First-principles data

crystal	symmetry	system	method	upper cut-off frequency enclosing 50% of the integrated spectral thermal conductivity κ(ω) [cm⁻¹]	upper cut-off frequency enclosing 90% of the integrated spectral thermal conductivity κ(ω) [cm⁻¹]
Ca₃InN₃	Cmcm, no. 63	at 300 K	r²SCAN	57	218